{"compound": "CdTe", "space_group": "No. 216", "system": "sheared along [112̄] on (111), cell otherwise free to relax", "method": "r2SCAN", "min. phonon freq. (45.5% shear strain, small-supercell q-points, excl. Γ acoustic modes, imaginary if < 0) [THz]": 0.37}
{"compound": "an adlayer of RuCp on Ru/Si-terminated CsCl-type RuSi(110)", "system": "0.97 nm² cell", "method": "rev-vdW-DF2", "φ (coverage 1.0 nm⁻²) [eV]": 4.22, "Δq_Bader per adsorbate (mean, negative for electron gain) at 1.0 nm⁻² [e]": -0.09, "φ (coverage 3.1 nm⁻²) [eV]": 3.53, "Δq_Bader per adsorbate (mean, negative for electron gain) at 3.1 nm⁻² [e]": -0.12, "φ (coverage 4.1 nm⁻²) [eV]": 3.56, "Δq_Bader per adsorbate (mean, negative for electron gain) at 4.1 nm⁻² [e]": -0.18}
{"compound": "α-PbO₂-structured TiO₂ with 1 Al_Ti and 1 Ta_Ti substitutions in 16 formula units", "system": "lowest-energy configuration found, zero stress", "method": "r2SCAN+rVV10", "remark": "this method missed its lab check; these methods wrongly put other TiO2 phases below rutile; the α-PbO2-type cell's phonons weren't tested", "total energy with respect to the rutile phase [meV per formula unit]": -18.3}
{"compound": "Zn in place of one Cu atom 3.5 Å below the Al-terminated θ-CuAl2(001) surface", "method": "rev-vdW-DF2", "height of the zinc atom over the uppermost atoms of the pristine surface [Å]": -3.42, "displacement Δr of Zn from its nominal lattice site [Å]": 0.04, "shortest d(Zn–Cu) [Å]": 2.43, "shortest d(Zn–Al) [Å]": 2.62, "atoms-in-molecules (AIM) charge of zinc [e]": -1.27, "maximum atomic displacement d_max in the host [Å]": 0.09}
{"compound": "Al vacancy on Al/Nb-terminated D022 Al3Nb(112)", "system": "bulk-terminated surface", "method": "RPBE", "remark": "not checked against measurements; its lowest form is Nb vacancy plus Nb on Al's site", "effective formation energy E_f,eff at T = 300 °C, referenced to the stoichiometric bulk [eV]": 1.34}
{"compound": "V_O with 2 added H near the a-SiO₂/a-InGaZnO₄ interface", "system": "5.6 Å from interface 1 on the amorphous SiO₂ side", "method": "r2SCAN", "remark": "one site in one model; the passivant doesn't stay bonded at the defect; binding against interstitial H probably comes from the glass's unlike sites, not an attraction; includes a wider rearrangement of the stack; an unsure charge correction; not checked against measurements", "Eb (positive = bound) vs. 2 isolated interstitial H atoms 4.1 Å into a-SiO₂, EF at midgap of a-InGaZnO₄ [eV]": 1.44}
{"compound": "[As(OH)₃](aq) + H⁺(aq) + Cl⁻(aq) = [AsCl(OH)₂](aq) + H₂O", "method": "ωB97M-V/SMD//B3LYP-D4 with 12 explicit outer waters plus a DLPNO-CCSD(T) correction found without them", "remark": "not checked against measurements, and ωB97M-V/SMD's mean absolute error on binding constants is 1.8 log units; a structure keeps a stray imaginary mode", "log_10 K (25 °C)": -1.3}
{"compound": "surface reaction cyclo[CH(SiI)CHCHCHCH](ads) → cyclo[CH(Si)CHCHCHCH](ads) + I(ads) on MnP-type RhSi(011) (Si termination, b < a < c setting)", "method": "harmonic transition-state theory on RPBE//rev-vdW-DF2", "remark": "the saddle has no imaginary mode on a rigid slab", "log10 of the forward rate coefficient in s⁻¹ at 200 °C": 7.9, "log10 of the forward rate coefficient in s⁻¹ at 300 °C": 8.7, "log10 of the forward rate coefficient in s⁻¹ at 400 °C": 9.2, "log10 of the backward rate constant in site⁻¹ s⁻¹ at 300 °C and unit coverages": 9.9}
{"compound": "one Cu adatom on the Ni(111) surface biaxially compressed by 1.5%", "method": "r2SCAN+rVV10", "remark": "not checked against measurements", "Ed (hopping, easiest direction) [eV]": 0.075}
{"compound": "free-standing ZrO₂ slab (parent phase: polar orthorhombic Pca21, orientation: (101), cation layers: 8)", "system": "c as polar axis, positive polar surface functionalized with OH⁻ and negative one with H⁺, areal density 1 per 37 Å² each", "method": "LDA on r2SCAN+rVV10 geometries", "remark": "not checked against measurements; sensitive to the arrangement of H", "vacuum level difference between the polar faces (positive minus negative) [eV]": 0.00}
{"compound": "interstitial Co impurity in hydrogenated silicon nitride dielectric (amorphous SiN:H, [H] = 20 at.%)", "system": "charge +1, Fermi level at the gap centre, ⟨lowest-energy site⟩ averaged over the simulation cells", "method": "r2SCAN+rVV10 on r2SCAN geometries", "remark": "not checked against measurements; the glass is a bond-switching model; the glass settled further in some cells", "E_sol vs. bulk Co [eV]": 1.70, "solution energy relative to a free cobalt atom [eV]": -3.19}
{"compound": "bond scission of adsorbed CHCHCHCH(C)O that gives CHCCHCH(C)O* and H* on molybdenum (111)", "method": "RPBE//rev-vdW-DF2", "energy barrier for the surface reaction from the adsorbed initial state [eV]": 0.88}
{"compound": "bond scission of adsorbed C₂H₂ that gives CHC* and H* on ruthenium (0001)", "method": "r2SCAN+rVV10//rev-vdW-DF2", "remark": "the same calculation in rev-vdW-DF2 missed its lab check", "energy barrier for the surface reaction from the adsorbed initial state [eV]": 0.65, "transition-state level on the energy profile, with the gas-phase reactant as zero [eV]": -2.85}
{"compound": "first transition state in the aqueous cleavage of the Si-O bond of Si(CH3)(OH)2-OSiH3 (a cluster model of a low-k organosilicate) by HF2⁻ with NH4⁺", "system": "3 further explicit waters, etchant at 1 mol/L, its parts already together, associative path; at this point: Si-F forms", "method": "B3LYP-D4/C-PCM", "silicon–oxygen separation along the bond to the leaving group [Å]": 1.695, "modulus of the imaginary frequency ωi [cm-1]": 157, "internuclear distance of the nascent Si–F bond [Å]": 2.241, "angle θ between the incipient bond and the bond to the leaving group (LG) [°]": 170}
{"compound": "V_O near the a-HfO₂/a-In₃GaZn₂O₈ interface", "system": "6.3 Å into the amorphous In3GaZn2O8 from interface 2, total charge +1, reaction: H in the O vacancy → the vacancy + H on a nearby anion", "method": "HISS + transition-state theory with a kT/h prefactor", "remark": "one path at one site in one model; may include a change elsewhere in the stack; the products have a lower arrangement; not checked against measurements", "log10(k_reverse [s⁻¹]) at 125 °C, incl. ZPE": -2.1, "log10(k_reverse [s⁻¹]) at 400 °C, incl. ZPE": 4.3}
{"compound": "organosilicate glass (SiCOH) with one methyl group to each Si (modelled as Si22C22O33H66)", "system": "one He atom, at one cell's bottleneck, centred 1.33 Å from the nearest atom of the undisturbed glass, closest contact He to H 2.20 Å", "method": "transition-state theory on r2SCAN+rVV10", "remark": "not checked against measurements; the glass is a bond-switching model; uncertain by an order of magnitude or more; a real film may be far more permeable", "log_10 of the 25 °C dilute-gas permeability through that cell, expressed in mol s⁻¹ m⁻¹ Pa⁻¹": -16.4, "log_10 of the 200 °C dilute-gas permeability through that cell, expressed in mol s⁻¹ m⁻¹ Pa⁻¹": -15.1, "log_10 of the 400 °C dilute-gas permeability through that cell, expressed in mol s⁻¹ m⁻¹ Pa⁻¹": -14.4}
{"compound": "amorphous In-Ga-Zn oxide (In:Ga:Zn = 1:1:2)", "system": "O atom (bonded to 2 In and 2 Zn; 3.44 Å from the defect) at interstitial H (charge +1; as a hydroxyl; nearest metals Zn at 2.4 Å, Zn at 2.6 Å, Zn at 2.9 Å, In at 2.9 Å and In at 3.4 Å)", "method": "r2SCAN", "remark": "not checked against measurements; a learned potential made the glass; without the cell's charged background, about 0.2 eV higher per unit of positive charge; with the core hole its sign may differ", "initial-state ΔBE(O 1s) vs. the O mean in the defect-free film [eV]": 0.05, "O 1s binding energy shift without final-state effects, relative to the same atom in the absence of the defect [eV]": 0.18}
{"compound": "cleavage of the Si–O bond in Si(CH₃)₂(OH)-OH, a molecular model of low-k organosilicate glass, by aqueous HF", "system": "1 M etchant, 3 more waters treated explicitly, associative channel", "method": "B3LYP-D4/C-PCM", "remark": "this method missed its lab check", "free energy rise between the two structures that determine the ωB97M-V barrier (25 °C) [kJ/mol]": 91.9}
{"compound": "HfO₂ (amorphous, 6.7 surface OH per nm²)", "system": "Mo atom (bonded to 2 O and 2 Cl, and to 2 O of the surface) of intact adsorbed MoO2Cl2, adsorbed at a surface density of 0.84 × 10¹⁴ per cm²", "method": "r2SCAN+rVV10", "remark": "one small patch, and a learned potential made the glass", "Mo-O bond length (min) [Å]": 1.69, "maximum bond distance r_max(Mo–O) [Å]": 1.75, "Mo-Cl bond length (min) [Å]": 2.30, "maximum bond distance r_max(Mo–Cl) [Å]": 2.46, "minimum Mo–O bond distance to the substrate [Å]": 2.07, "Mo-O bond length to surface (max) [Å]": 2.27}
{"compound": "formation of Ir* and F* from IrF* on the Ir(111) surface with Si preadsorbed at an areal density of 16.5 nm⁻²", "system": "periodic surface cell of 1.03 square nanometres", "method": "r2SCAN+rVV10//rev-vdW-DF2", "remark": "the same calculation in rev-vdW-DF2 missed its lab check on clean surfaces' barriers; the surface itself rearranges; the layer has a lower arrangement that the search missed; the barrier may be far too high, as the path may not begin at the reactant's lowest pose; counts from the reactant's rearranged layer; the top may be too high, as its layer is in a higher form than the reactant's; the layer is metastable", "reverse barrier referenced to the products adsorbed separately [eV]": 2.14}
{"compound": "4H-SiC", "space_group": "No. 186", "system": "diffusion of interstitial S, path: the lowest for long-range travel within one plane, charge 0", "method": "r2SCAN", "remark": "a rival form or path lies close; not checked against measurements", "activation energy for migration under hydrostatic strain, volume change -1.5% [eV]": 1.352, "activation energy for migration under hydrostatic strain, volume change +1.5% [eV]": 1.319, "migration energy at -2% biaxial strain in the (001) plane [eV]": 1.346, "migration energy at +2% biaxial strain in the (001) plane [eV]": 1.315, "Em under [100] uniaxial stress at -1% strain (most favourable orientation) [eV]": 1.453, "Em under [100] uniaxial stress at +1% strain (most favourable orientation) [eV]": 1.432}
{"compound": "V_O near the SiO₂/Si(001) interface", "system": "0.0 Å into the Si from interface 1, total charge 0, reaction: Si-Si + HF → Si-F + H-Si", "method": "r2SCAN + harmonic transition-state theory", "remark": "one path at one site in one model; an end point may not be fully relaxed; more than one step, with one saddle converged; the path dips below its start; the reactants have a lower arrangement; only H's modes are counted; no tunnelling; not checked against measurements", "forward H/D kinetic isotope effect at 125 °C": 4.0, "forward H/D kinetic isotope effect at 400 °C": 2.5}
{"compound": "a-SiO₂ with an OH site density of 4.1 sites/nm²", "system": "reaction O-H* + Hf(MeCp)2Me2 → O-Hf(MeCp)2Me* + CH4 (Hf(MeCp)2Me2 = dimethylbis(methylcyclopentadienyl)hafnium) at a full inhibitor layer of bis(dimethylamino)dimethylsilane (bound by SiMe2(NMe2)2 + H* → SiC4H12N* + C2H7N; 2.1 per nm²), 1.45 nm² supercell, gas pressure 10 Pa", "method": "transition-state theory on r2SCAN+rVV10", "remark": "not checked against measurements; one patch of a glass that a learned potential made; the slab has a lower form; with estimated vibrations", "log10(net TOF / s⁻¹) at 150 °C, without competing reactions": -11.6, "log10(net TOF / s⁻¹) at 250 °C, without competing reactions": -10.0, "log10(net TOF / s⁻¹) at 350 °C, without competing reactions": -8.9}
{"compound": "3-hexyne adsorbed on amorphous Si2N2O with 1.7 NH2, 3.4 OH and 3.4 NH per nm²", "system": "non-dissociative adsorption, θ = 0.85 nm⁻²", "method": "ωB97M-V//r2SCAN+rVV10", "remark": "not checked against measurements; one small patch, and a learned potential made the glass; the surface is metastable, as it has a lower form", "energy of adsorption, negative when adsorption is favorable [eV]": -0.77}
{"compound": "O dopant in an asymmetrical Σ9 [11̄0] (111)/(1̄1̄5) tilt grain boundary of FCC Cu", "system": "ground-state interstitial site, Γ = 1/1.00 atoms/nm²", "method": "r2SCAN", "remark": "this method missed its lab check", "segregation energy with respect to the interstitial solute in bulk Cu (negative if bound) [eV]": -0.83}
{"compound": "InP (F-43m) with Te on 3.12% of the P sites (6.1×10²⁰ cm⁻³)", "system": "periodic array of neutral dopants, at the undoped r2SCAN+rVV10 lattice, no spin-orbit coupling", "method": "LAK on r2SCAN geometries", "remark": "the same calculation in HSE06 missed its lab check", "calculated energy gap change due to doping, between the band edges of host character [eV]": 0.009}
{"compound": "gas-phase reaction SnMe3(NHEt) → SnMe3 + NHEt", "method": "a collision-limit estimate on r2SCAN-D4//PBE0-D3(BJ)", "remark": "not checked against measurements", "upper bound on log10(k∞/s⁻¹) at 200 °C": -10.3, "upper bound on log10(k∞/s⁻¹) at 300 °C": -5.2, "upper bound on log10(k∞/s⁻¹) at 400 °C": -1.6}
{"compound": "reduced-density amorphous InGaZnO₄ (ρ = 5.24 g cm⁻³)", "system": "O atom (neighbours Ga at 1.82 Å (which has 4 O), Ga at 1.85 Å (4 O), In at 2.29 Å (5 O)), defect-free, melt-quenched sample 3, broadened by 1 eV, energy scale aligned to the experimental peak of ZnO", "method": "LAK with a full core hole on r2SCAN geometries", "remark": "not checked against measurements; a learned potential made the glass", "O K-edge σ_abs at peak 1 of 3 [Mb]": 0.89, "peak absorption cross section at the oxygen K edge (2nd peak out of 3) [Mb]": 0.99, "O K-edge XAS peak height (absolute cross section, 3rd of 3 peaks) [Mb]": 0.38}
{"compound": "adlayer of dmap on Ni/Si-terminated NiSi(111)", "system": "1.54 nm² cell, dmap: 1-dimethylamino-2-propoxide", "method": "rev-vdW-DF2", "remark": "not checked against measurements; the surface itself rearranges; a forced packing, past saturation", "E_form per adsorbate (average), coverage 5.2 nm⁻², gas-phase references CH₄, H₂O, NH₃ and H₂ [eV]": 4.68}
{"compound": "perovskite-phase SrTiO₃ with Ge occupying 1 of the Ti sites in 8 formula units", "system": "stress-free, space group R3, pseudocubic axes a ≤ b ≤ c, single domain at 0 K and fixed strain", "method": "PBEsol", "remark": "the same calculation in r2SCAN+rVV10 missed its lab check; functionals disagree on whether it's polar; seems to include a switch that may be irreversible; the cell is polar, so this may be a frozen ferroelectric's response; its symmetry isn't settled; omits the quantum motion that keeps real SrTiO3 non-polar", "εr along c between E = −1 and +1 MV/cm": 198, "P_ind (1 MV/cm, c axis, stiffer polarity) [μC/cm2]": 14.90, "Wst at 1 MV/cm (along c, stiffer sense) [J/cm³]": 4.92, "dielectric polarization induced by a c-axis bias of 1 MV/cm of the softer polarity [μC/cm2]": 19.96, "stored energy density W at E = 1 MV/cm (E ∥ c, softer sense) [J/cm³]": 4.74}
{"compound": "bare (110) face of InP", "system": "surface In atom (bonded to 3 P, and to Br of the adsorbate; 0.2 Å below the adsorbate-free surface's top heavy atom) beside reacted HBr (split into Br (on In) and H (on P)), adsorbed at a surface density of 0.68 × 10¹⁴ per cm²", "method": "r2SCAN ΔSCF on r2SCAN+rVV10 geometries", "remark": "its lab check passed, but had no case like this; its calibration, in a metal, may not carry over; other products may be lower", "In 3d5/2 core-level binding energy (CLBE, from the surface's pre-adsorption vacuum level, aligned to one measured peak) [eV]": 448.90}
{"compound": "[Au(C₂H₇NO)(H₂O)]+ in water", "system": "linear, singlet, ligand bound by 1 amine N, protonated at alcohol O; ligand, in any protonation state: ethanolamine", "method": "ωB97M-V/SMD//B3LYP-D4 with no outer waters", "HOMO energy level (E_HOMO) [eV]": -9.958, "LUMO energy level (E_LUMO, potentially a diffuse state) [eV]": 0.637, "gas-to-solution transfer energy (continuum solvent model) [kJ/mol]": -274.0, "dipole moment about the center of mass [D]": 3.53}